Calculated properties

## CrCo$_{2}$Al [Fm-3m], +2.4% biaxial strain in the (001) plane
DFT-PBE results
density of states within about 0.2 eV of the Fermi level: 0.921 states/eV per atom
mean Fermi velocity: 1.352 10⁵ m/s
spin polarisation near the Fermi level: 99.31 %
largest spin moment on one atom: 1.494 μB